amorphous In2O3, O atom (bonded to 4 In; 3.04 Å from the defect) at an O vacancy (charge 0; the missing O was bonded to 4 In; nearest metals In at 1.9 Å, In at 2.0 Å, In at 2.4 Å, In at 2.5 Å and In at 3.6 Å)
functional: r2SCAN
remark: such values missed their lab check; a learned potential made the glass; it may ionize in a larger cell
quadrupole coupling C_Q of ¹⁷O: 1.65 MHz
field-gradient asymmetry η: 0.80

splitting of surface-bound SiH3Cl into adsorbed SiH3 and one chlorine adatom on the silicon-terminated (10-12) face of TaSi2 precovered with 7.9 bromine atoms per square nanometer, 1.53 nm² cell
functional: harmonic transition-state theory on optB88-vdW//rev-vdW-DF2
remark: the same calculation in rev-vdW-DF2 missed its lab check on clean surfaces' barriers; the layer has a lower arrangement that the search missed; the surface itself rearranges; the layer rearranges into a higher form than its reference, and a lower one may exist; may include a further rebuilding of the surface
log10 of the reaction probability per collision from the gas (300 °C, if the layer doesn't block it): -20.3

Pt diffusion along the coincidence interface of Cu(111) with Ta-terminated WC-type TaN(0001), matched at 4:3 surface cells, rotated by 30°, TaN strained by -0.6% and -0.6%
functional: RPBE
remark: the same calculation in r2SCAN missed its lab check; an idealized interface
energy of the substitutional Pt above the most stable state of Pt there: 0.00 eV
energy of the pair of substitutional Pt and a vacancy on Cu sites above the most stable state of Pt there: 0.45 eV

vitreous As2Se3, reaction Se-Se + H2O → Se-OH + H-Se of one molecule with one Se-Se bond, at one 2.31 Å bond picked as typical, with the attacked Se bonded to 1 Se and 1 As, and the leaving Se to 1 Se and 1 As at an angle of 103° to the bond
functional: r²SCAN on r²SCAN+rVV10 geometries
remark: barely checked against measurements; a learned potential made the glass; other bonds change too; probably about 0.2 eV too low, to judge by coupled cluster on molecules
transition-state energy (relative to the free gas and the empty glass): 1.58 eV
activation barrier (from the molecule's lowest state beside the bond): 1.93 eV

W2C (P-31m), dissolved Nb, rich limits set by the pure elements or spontaneous vacancies, ignoring other compounds
functional: RPBE on r²SCAN geometries
remark: not checked against measurements
equilibrium activation energy of diffusion as an interstitial, from its most stable site (W-rich): 7.97 eV
equilibrium activation energy of diffusion as an interstitial, from its most stable site (C-rich): 8.02 eV

amorphous phase of In-Ga-Zn-O with 3:2:1 cation stoichiometry, O atom (bonded to 2 In and 2 Ga; 3.62 Å from the defect) at interstitial H (charge -1; as H on metal; nearest metals In at 1.8 Å, Ga at 2.4 Å, Ga at 2.9 Å, In at 2.9 Å and Zn at 3.0 Å)
functional: r2SCAN
remark: such values missed their lab check; a learned potential made the glass; usually not the lowest form at this charge
quadrupole coupling C_Q of ¹⁷O: 2.65 MHz
field-gradient asymmetry η: 0.73

the aqueous cleavage of the Si-O bond of Si(OSiH3)(OH)2-OH (a cluster model of SiO2) by H2F3⁻, 3 further explicit waters, etchant at 1 mol/L, associative path
functional: r²SCAN-D4/SMD//B3LYP-D4
remark: this method missed its lab check
Gibbs energy barrier at 25 °C (largest rise from the reactants or any minimum reached first): 49.0 kJ/mol
log10 of the Eyring rate per bond in s⁻¹ (25 °C, 1 mol/L of etchant): 4.2

amorphous phase of In-Ga-Zn-O with 2:1:3 cation stoichiometry, Zn atom (bonded to 4 O; 3.56 Å from the defect) at an O vacancy holding one H (charge -1; as H on metal; the missing O was bonded to 2 In and 1 Ga; nearest metals In at 1.9 Å, Ga at 1.9 Å, In at 2.4 Å, Zn at 2.6 Å and Zn at 3.3 Å)
functional: r2SCAN
remark: such values missed their lab check; a learned potential made the glass; it may ionize in a larger cell; metals trap two of the electrons, and in HSE06 such forms are almost never as stable as charge +1; the sign means little, as η is near 1
quadrupole coupling C_Q of ⁶⁷Zn: 12.9 MHz
field-gradient asymmetry η: 0.92

unmodified rhenium (0001), ordered monolayer of the amine C18H39N (R-NH2 → RNH2*, R = octadecyl), 3.81 molecules per nm², 1 per cell
functional: r²SCAN+rVV10 on rev-vdW-DF2 geometries
remark: this kind of calculation missed its lab check; such changes were mostly too negative
change in work function on coating: -2.75 eV

the gas-phase dissociative ionization e⁻ + BMe3(OMe2) → BMe2(OMe2)⁺ + CH3 + 2 e⁻
functional: CCSD(T)//ωB97X-D3(BJ)
remark: not checked against measurements
thermochemical threshold energy at 0 K: 8.42 eV

OH-terminated α-cristobalite SiO2(101) with 4.9 single Si-OH groups per nm², band of the O-H stretch of hydrogen-bonded OH bonded to Si (the 3rd highest in wavenumber of 3 such; one mode per cell) at the reacting site after the step O-SiMe3* + Sn(NMe2)4 → O-Sn(NMe2)3* + SiMe3(NMe2) (earlier: SiMe3(NMe2) binds at O-H and loses NMe2 as HNMe2), 1.6 nm² cell
functional: rev-vdW-DF2
remark: not checked against measurements; the product may have lower forms
infrared intensity (per cell, field normal to the surface): 720 km/mol

clean (100) facet of the cubic polymorph of TaN (distorted structure), N atom (bonded to 2 H and N, and to Ta of the surface; one of 2 alike) of intact adsorbed N2H4, coverage 0.65 per nm²
functional: PBEsol ΔSCF on r²SCAN+rVV10 geometries
remark: its lab check passed, but had no case like this; the thin slab distorts; the surface is metastable, as it has a lower form; the slab is probably too thin, so it may be 0.4 eV off
core-level N 1s binding energy (from the Fermi level, calibrated to one measured line): 401.76 eV
core-level N 1s binding-energy shift (relative to the substrate's own line): 3.12 eV

Ta2N (P-31m), Be migration by the interstitial mechanism
functional: optB86b-vdW on r²SCAN geometries
remark: not checked against measurements
migration barrier (within the (001) plane): 2.22 eV
upper bound on the migration barrier (in all three dimensions): 3.27 eV
solution energy at the highest saddle (against bulk Be): 4.40 eV

C_Si at the coincidence-site interface between C54 TiSi2(001) and 3C-SiC(111) terminated by Si, one solute atom per 0.59 nm², matched at 3:7 surface cells, rotated by 10.7°, SiC strained by 1.6% and 1%, with a the shortest axis and c the longest
functional: RPBE
remark: the same calculation in r2SCAN missed its lab check; an idealized interface, with no sites tried inside the SiC; includes a transfer of charge that parted faces wouldn't have
Rice-Wang change in the work of separation per solute atom (negative if embrittling) (solute on the SiC fracture surface): 0.68 eV

hydroxylated α-Al2O3(0001) surface with 15.3 bridging OH groups per nm², band of the rock of CH3 bonded to Si (mixed with the antisymmetric Si-C stretch of CH3 bonded to Si; the 3rd highest in wavenumber of 3 such; 2 modes per cell) at the reacting site before the step O-SiMe3* + TiCl4 → O-TiCl3* + SiMe3Cl (earlier: SiMe3(NMe2) binds at O-H and loses NMe2 as HNMe2), 1.4 nm² cell
functional: rev-vdW-DF2
remark: not checked against measurements
infrared intensity (per cell, field normal to the surface): 17 km/mol

reaction Ir(cod)(Cp)* → Ir(cyclo[CCH2CH2CHCHCH2CH2CH])(Cp)* + H* on Ir(211) precovered with 7.7 NH per nm², 1.82 nm² cell, cod: 1,5-cyclooctadiene
functional: r²SCAN+rVV10//rev-vdW-DF2
remark: the same calculation in rev-vdW-DF2 missed its lab check on clean surfaces' barriers; the clean surface was searched harder than the layer; it binds differently on the clean surface
energy of the transition state less that on the clean surface, both relative to the gas: 3.06 eV